Simulation summary

At the HSE06 on r2SCAN geometries level, a Zn atom (bonded to 5 O; 3.57 Å from the defect) at an O vacancy holding one H (charge -1; as H on metal; the missing O was bonded to 2 In and 1 Zn; nearest metals In at 2.0 Å, In at 2.1 Å, Zn at 2.7 Å, Zn at 3.5 Å and In at 3.6 Å) in underdense amorphous InGaZnO₄ of density 5.53 g/cm³ (remark: such values missed their lab check; a learned potential made the glass; it may ionize in a larger cell; metals trap two of the electrons, and in HSE06 such forms are almost never as stable as charge +1) shows a C_Q (e²qQ/h) of ⁶⁷Zn of -18.1 MHz.